Calculations on ZrZnAl4 (space group Cmmm) with r2SCAN yield a field gradient Vzz (Zr) of 0.44 ×10²¹ V/m², a field gradient's asymmetry (Zr) of 0.97, a quadrupole coupling size (Zr) of 1.87 MHz, a highest NQR line (Zr) of 0.498 MHz, a field gradient Vzz (Zn) of 5.58 ×10²¹ V/m² and a field gradient's asymmetry (Zn) of 0.05.